amorphous Ga-Zn oxide (Ga:Zn = 5:1), O atom (bonded to 2 Ga and 1 Zn; 3.55 Å from the defect) at an O vacancy holding two H (charge 0; as two H on metals; the missing O was bonded to 3 Ga; nearest metals Ga at 1.7 Å, Ga at 1.9 Å, Ga at 2.1 Å, Zn at 2.9 Å and Ga at 3.0 Å) / DFT (r2SCAN) (remark: not checked against measurements; a learned potential made the glass; with the core hole its sign may differ) / initial-state O 1s binding-energy shift (relative to its element's mean in the defect-free film): 0.11 eV / initial-state O 1s binding-energy shift (relative to the same atom without the defect): -0.17 eV
2H-aluminum nitride, defect pair of substitutional carbon on the nitrogen site and substitutional zirconium on the aluminum site, charge -1, spin 1/2, about Cs symmetry, nucleus: N with 4 Al at 1.89 to 1.91 Å, 3.52 Å from the atom with the most spin / DD-PBE0 on HSE06 geometries / quadrupole coupling eQVzz/h of ¹⁴N: -0.14 MHz / net spin on the atom (in its Voronoi cell): 0.018 electrons
α-cristobalite SiO₂ (101) with a trimethylsiloxy grafting density of 2.4 nm⁻² and a surface OH density of 2.4 nm⁻², Cl atom (bonded to Mo; one of 3 alike) of intact adsorbed MoCl5, coverage 0.61 per nm² / r²SCAN on r²SCAN+rVV10 geometries (remark: one of several forms of this termination; less sure, as electrons probably drifted into a level that the hole pulls down) / Bader charge of Cl (with the core hole, counting its charge): 0.10 e / adsorbate's gain of Bader electrons with the core hole (which overstates the charge transfer): 0.20
reactant-side complex (gas-phase protolysis, BCl(OH)₂ + H₂O → B(OH)₃ + HCl), singlet / ωB97X-D3(BJ) / B-Cl distance (bond that the reaction breaks): 1.79 Å / B-Cl Mayer bond order (bond that the reaction breaks): 1.13 / H-O distance (bond that the reaction breaks): 0.97 Å / H-O Mayer bond order (bond that the reaction breaks): 0.97 / B-O distance (bond that the reaction forms): 3.41 Å / B-O Mayer bond order (bond that the reaction forms): 0.00
fifth intermediate in the aqueous cleavage of the Si-N bond of Si(OSiH3)2(NH2)-NHSiH3 (a cluster model of silicon oxynitride) by F⁻ with NH4⁺, 3 further explicit waters, etchant at 1 mol/L, its parts already together, associative path; at this point: adduct / ωB97M-V/SMD//B3LYP-D4 / Si-N Wiberg bond order (bond to the leaving group): 0.44 / intrinsic atomic orbital charge on the central Si: 1.81 e / intrinsic atomic orbital charge on the leaving N: -0.93 e / Si-F Wiberg bond order (new bond): 0.47
second transition state in the aqueous acid hydrolysis of the Si-O bond of Si(OH)F₂-OSiH₃ (a cluster model of SiO₂) by H₃O⁺, 4 further explicit waters, etchant at 1 mol/L, associative path; at this point: H transfer / ωB97M-V/SMD//B3LYP-D4 / Si-O Wiberg bond order (bond to the leaving group): 0.71 / intrinsic atomic orbital charge on the central Si: 1.98 e / intrinsic atomic orbital charge on the leaving O: -1.02 e
diamond-cubic germanium [Fd3̄m], defect pair of a substitutional indium atom and a substitutional sulfur atom, at the measured lattice, charge 0, spin 1/2, about C3v symmetry, nucleus: Ge with 3 Ge at 2.45 Å and 1 S at 2.47 Å, with the most spin, mean of 3 alike / r²SCAN on HSE06 geometries (remark: the cell is far too small for this state; sensitive to the k-mesh) / net spin on the atom (in its Voronoi cell): 0.121 electrons
amorphous In-Ga oxide (In:Ga = 1:2), O atom (neighbours Ga at 1.86 Å (which has 4 O), In at 2.09 Å (5 O), In at 2.18 Å (4 O); 2.62 Å from the defect) at an O vacancy holding one H (charge -1; as H on metal; the missing O was bonded to 2 In and 1 Ga; nearest metals In at 1.6 Å, Ga at 1.8 Å, In at 2.5 Å, Ga at 3.1 Å and Ga at 3.3 Å) / HSE06 ΔSCF on r²SCAN geometries (remark: not checked against measurements; a learned potential made the glass; metals trap two of the electrons, and in HSE06 such forms are almost never as stable as charge +1; without the cell's charged background, about 0.2 eV higher per unit of positive charge) / core-level O 1s binding-energy shift (relative to its element's mean in the defect-free film): -0.81 eV
SiH₄ adsorbate on a C54-type TiSi₂(111) slab with Si termination and 1.7 preadsorbed C₆H₆ per nm², 1.82 nm² cell / optB88-vdW//rev-vdW-DF2 (remark: the same calculation in rev-vdW-DF2 missed its lab check on clean surfaces; a pose with a barely broken bond is lower; an adsorbed state may be short-lived) / adsorption energy (negative if bound): -0.33 eV
La₂O₃(0001) (hexagonal, hydroxylated, 10.0 OH/nm²), surface O atom (bonded to H and 2 La; accepting an H bond from O; 0.2 Å above the adsorbate-free surface's top heavy atom) beside the adsorbed product of the step O-Ta(NMe2)4* + H2O → O-Ta(NMe2)3(OH)* + HNMe2 (earlier: Ta(NMe2)5 binds at O-H and loses NMe2 as HNMe2), coverage 0.83 per nm² / r²SCAN on r²SCAN+rVV10 geometries (remark: one of several forms of this termination; the surface is metastable, as it has a lower form; the product may have lower forms) / Bader charge of O (ground state): -1.37 e
baddeleyite-type hafnium oxide, defect pair of substitutional magnesium on the hafnium site and substitutional titanium on the hafnium site, charge -1, spin 1/2, about C1 symmetry, nucleus: Hf with 7 O at 2.05 to 2.23 Å, 2.23 Å from the atom with the most spin / DD-PBE0 on HSE06 geometries (remark: this charge is never the stable one) / net spin on the atom (in its Voronoi cell): -0.012 electrons
wurtzite gallium nitride, substitutional ruthenium on the gallium site, charge 0, spin 1/2, about Cs symmetry, nucleus: Ru with 4 N at 2.00 to 2.04 Å, part of the defect and with the most spin / hybrid DFT (HSE06) (remark: transition-metal guests' couplings missed their lab check; the orbital term is left out, and may be large) / isotropic ¹⁰¹Ru hyperfine coupling a: 57.2 MHz / axial ¹⁰¹Ru hyperfine coupling b (A∥ = a + 2b): 29.6 MHz
SiH₃N(CH₃)₂/Si-terminated Mo₃Si(110) with an O precoverage of 16.3 nm⁻², 1.35 nm² cell / rev-vdW-DF2 (remark: the surface itself rearranges; the layer rearranges into a lower form than its reference; it may split as it lands; the search may have missed a lower arrangement of the layer; may include a further rebuilding of the surface) / shortest bond from adsorbate N to surface Si: 1.87 Å / longest C-N bond length within the adsorbate: 1.52 Å / N-Si bond length within the adsorbate: 1.86 Å / longest Si-H bond length within the adsorbate: 1.49 Å
ordered ZnSe₀.₂₅S₀.₇₅ [P4̄3m], substitutional germanium on the sulfur site, an ordered alloy / hybrid DFT (HSE06) (remark: the host's gap may be too narrow) / transition level above valence band (-1/-2): 2.57 eV / transition level below conduction band (-1/-2): 0.46 eV
GaP:Se (F-43m, [Se] = 1.5×10²¹ cm⁻³, 6.25% of the P sublattice), periodic array of neutral dopants, at the undoped r2SCAN lattice, no spin-orbit coupling / HSE06 on r²SCAN geometries (remark: this method missed its lab check; the sampled k-points may miss some valleys) / optical effective mass (undoped host with as many electrons in jellium): 0.405 m_e / unscreened plasma energy (undoped host with as many electrons in jellium): 2.29 eV
argutite (germanium dioxide), substitutional osmium on the germanium site, net spin 3 μB at charge +1 and 2 μB at charge 0 / hybrid DFT (HSE06) (remark: the spin is unsure) / mass-weighted displacement ΔQ between the charge states (+1/0): 0.96 amu^½ Å / largest displacement of an atom between the charge states (+1/0): 0.05 Å